Computed values

## hydroxylated monoclinic HfO2(-111) with terminal and bridging OH densities of 2.3 and 2.3 nm⁻² respectively, band of the bend of OH bonded to two Hf (the lower in wavenumber of 2 such; 2 modes per cell) at the reacting site before the step O-H* + MoF6 → O-MoF5* + HF, simulation cell of 1.3 nm²
PBEsol results
remark: not checked against measurements; other bonds also changed, which the equation doesn't show
infrared intensity (per cell, field normal to the surface): 43 km/mol

## a-InGaZnO4 surface at a coverage of 6.9 OH/nm², band of the Si-O stretch of O bonded to Ga and Si (mixed with the Ga-O stretch of O bonded to Ga and Si; one mode per cell) at the reacting site before the step O-H* + O-SiH2(NHtBu)* → (O)2SiH2* + tBuNH2 (earlier: SiH2(NHtBu)2 binds at O-H and loses NHtBu as tBuNH2), simulation cell of 1.2 nm²
PBEsol results
remark: not checked against measurements; one small patch, and a learned potential made the glass
infrared intensity (per cell, field normal to the surface): 15 km/mol